DFT results

spinel cadmium aluminum oxide, 4 GPa by GGA-PBEsol => Poisson's ratio (Hill average) 0.349, longitudinal speed of sound in a polycrystal 7.486 km/s, transverse speed of sound in a polycrystal 3.605 km/s, elastic Debye temperature 553.7 K
lanthanum mononitride (LaN) (space group Fm-3m, No. 225), cell parameters taken from ThN by r²SCAN => Poisson's ratio (Hill average) 0.302, longitudinal speed of sound in a polycrystal 6.120 km/s, transverse speed of sound in a polycrystal 3.260 km/s, elastic Debye temperature 419.5 K [measured: unstrained LaN (B1, Fm-3m): Debye temperature = 300 K (calorimetric, computed per mole of metal atoms, not per mole of all atoms, low-temperature specific heat)]